Computed values

| compound | system | theory | remark | result |
|---|---|---|---|---|
| PtSSe (S-Pt-Se from the top) on SnS$_{2}$ halfway between AbC AbC and AbC BcA stacking | anion positions in capital letters, lowest plane first, strained to remove the lattice mismatch | r²SCAN+rVV10 | not checked against measurements | interlayer sliding energy measured from the AbC AbC registry 12.87 meV per unit cell; spacing of the atomic planes bounding the van der Waals gap 3.222 Å; potential step ΔV (upper minus lower vacuum) -770.8 mV |
| parallel bilayer of MgCl2 with its upper layer shifted 5/12 of the cell's long diagonal from AbC CaB stacking | stacking letters run upward from the bottom, anion sites capitalized, AbC AbC falls at 1/3 | r²SCAN+rVV10 | not checked against measurements | interlayer sliding energy measured from the AbC AbC registry 5.50 meV per unit cell; spacing of the atomic planes bounding the van der Waals gap 3.174 Å |
| a parallel bilayer of MgCl2 on PtS2 in AbC BcA stacking | sites lettered from the bottom, anions in capitals, strained to a common lattice | r²SCAN+rVV10 | not checked against measurements | interlayer sliding energy measured from the AbC AbC registry -1.14 meV per unit cell; spacing of the atomic planes bounding the van der Waals gap 3.139 Å; potential step ΔV (upper minus lower vacuum) 127.2 mV; rigid-layer shear mode frequency 18.5 cm⁻¹; rigid-layer compressional mode frequency 36.7 cm⁻¹; net number of electrons transferred per unit area from the lower layer to the upper layer -3.36 ×10¹² cm⁻² |
| PtSSe/PtS$_{2}$ heterobilayer (PtSSe on top, Se-Pt-S from the bottom) with the top layer slid 1/6 of the long cell diagonal from AbC CaB stacking | site labels read bottom to top with capitals for anions, layers strained to one common lattice, AbC AbC stacking at 1/3 | r²SCAN+rVV10 | not checked against measurements | interlayer sliding energy measured from the AbC AbC registry 59.60 meV per unit cell; spacing of the atomic planes bounding the van der Waals gap 3.481 Å; potential step ΔV (upper minus lower vacuum) -629.0 mV |
| a parallel bilayer of CdCl2 on ZrSe2 in AbC CaB stacking | sites lettered from the bottom, anions in capitals, strained to a common lattice | optB86b-vdW | not checked against measurements; sensitive to the choice of valence shells | interlayer sliding energy measured from the AbC AbC registry 69.29 meV per unit cell; spacing of the atomic planes bounding the van der Waals gap 3.625 Å |
| AbC BcA-stacked PtSSe/PtSe$_{2}$ heterobilayer with PtSSe on top, ordered S-Pt-Se from the bottom | anion positions in capital letters, lowest plane first, strained to remove the lattice mismatch | optB86b-vdW | not checked against measurements; sensitive to the choice of valence shells | interlayer sliding energy measured from the AbC AbC registry 67.95 meV per unit cell; spacing of the atomic planes bounding the van der Waals gap 2.988 Å |
| a bilayer of ZrSSe (S-Zr-Se from the bottom) on SnS2 in AbC BcA stacking | sites lettered from the bottom, anions in capitals, strained to a common lattice | rev-vdW-DF2 | not checked against measurements; sensitive to the choice of valence shells | interlayer sliding energy measured from the AbC AbC registry 20.70 meV per unit cell; spacing of the atomic planes bounding the van der Waals gap 3.029 Å |
| bilayer of BiTeI (Te-Bi-I from the bottom) in AbC CaB stacking | bottom-up stacking notation, uppercase anions | LDA | not checked against measurements | interlayer sliding energy measured from the AbC AbC registry 98.06 meV per unit cell; spacing of the atomic planes bounding the van der Waals gap 3.836 Å; potential step ΔV (upper minus lower vacuum) -566.7 mV |